## clean TiN(100), one impact of a neutral 50 eV Ar atom, incident along the normal, on a line that passes 1.08 Å from N at the top and 1.12 Å from Ti 0.2 Å below the top, slab at 0 K, depths below the host's highest atom, negative above it
r2SCAN molecular dynamics results
remark: one trajectory, not a mean
ΔE_pot(t = 361.9 fs): 14.80 eV

## initially adsorbate-free W(110) slab with O added at an areal density of 4.7 nm⁻², recoil ejection of WO2 from the surface, kick along the outward normal to the group WO2 as a whole with ligands that it shared with its neighbours, which has 10 W-W and 4 O-W bonds to the surface and whose W lies 1.15 Å below the highest atom, 0.85 nm² cell at 0 K, one trajectory after a recoil of 14.04 eV
r2SCAN molecular dynamics results
ΔE_pot(t = 197.74 fs): 11.15 eV
ΔE_pot(t = 239.72 fs): 10.84 eV
ΔE_pot(t = 308.58 fs): 11.68 eV

## initially clean Ge(100)-p(2×2) (asymmetric dimers) with 3.1 HBr/nm² added, recoil ejection of Br from the surface, kick along the outward normal to the Br atom, which has 1 Br-Ge bond to the surface and is outermost, 1.28 nm² cell at 0 K, one trajectory after a recoil of 3.901 eV
r2SCAN molecular dynamics results
ΔE_pot(t = 18.39 fs): 0.72 eV
ΔE_pot(t = 38.19 fs): 1.56 eV
ΔE_pot(t = 62.39 fs): 2.28 eV
ΔE_pot(t = 93.19 fs): 2.85 eV
ΔE_pot(t = 132.79 fs): 3.14 eV

## initially bare Al(110), then modified (added Cl: 6.7 per nm²), recoil ejection of Al from the surface, kick along the outward normal to the Al atom, which has 7 Al-Al and 2 Al-Cl bonds to the surface and lies 2.08 Å below the highest atom, 0.90 nm² cell at 0 K, one trajectory after a recoil of 8.192 eV
r2SCAN molecular dynamics results
ΔE_pot(t = 7.15 fs): 0.89 eV
ΔE_pot(t = 15.41 fs): 3.48 eV
ΔE_pot(t = 28.81 fs): 2.72 eV
ΔE_pot(t = 56.86 fs): 4.21 eV
ΔE_pot(t = 92.4 fs): 6.10 eV
ΔE_pot(t = 119.67 fs): 6.21 eV

## initially bare Mo(110), then modified (added F: 3.6 per nm²), recoil ejection of F from the surface, kick along the outward normal to the F atom, which has 3 F-Mo bonds to the surface and is outermost, 0.84 nm² cell at 0 K, one trajectory after a recoil of 5.69 eV
r2SCAN molecular dynamics results
remark: the fragment may still share charge with the slab where its flight was stopped
ΔE_pot(t = 7.26 fs): 0.82 eV
ΔE_pot(t = 15.44 fs): 2.13 eV
ΔE_pot(t = 23.42 fs): 3.05 eV
ΔE_pot(t = 34.85 fs): 3.87 eV
ΔE_pot(t = 48.52 fs): 4.31 eV
ΔE_pot(t = 61.16 fs): 4.49 eV

## amorphous SiO2 with 2.1 OSiMe3 and 2.1 OH per nm², one impact of a neutral 50 eV Ar atom, incident along the normal, aimed at a point 0.1 Å from the highest Si atom, on a line that passes 1.55 Å from H 1.8 Å above the top and 1.67 Å from H 1.9 Å above the top, slab at 0 K, depths below the host's highest atom, negative above it
r2SCAN molecular dynamics results
remark: the total energy wasn't well conserved; one trajectory, not a mean; a learned potential made the glass
ΔE_pot(t = 0.8 fs): 0.00 eV
ΔE_pot(t = 5 fs): 0.14 eV
ΔE_pot(t = 9.2 fs): 1.00 eV
ΔE_pot(t = 13.4 fs): 3.66 eV
ΔE_pot(t = 17.8 fs): 9.67 eV
ΔE_pot(t = 23.5 fs): 26.32 eV

## Cl-capped Si(111) (one Cl per first-layer Si) functionalized with 0.9 F per nm² by displacement of Cl, recoil ejection of F from the surface, kick along the outward normal to the F atom, which has 1 F-Si bond to the surface and lies 0.46 Å below the highest atom, 1.15 nm² cell at 0 K, one trajectory after a recoil of 6.7 eV
r2SCAN molecular dynamics results
ΔE_pot(t = 6.87 fs): 1.73 eV
ΔE_pot(t = 15.3 fs): 3.46 eV
ΔE_pot(t = 24.22 fs): 4.48 eV
ΔE_pot(t = 37.98 fs): 5.32 eV
ΔE_pot(t = 55.1 fs): 5.74 eV
ΔE_pot(t = 71.22 fs): 5.82 eV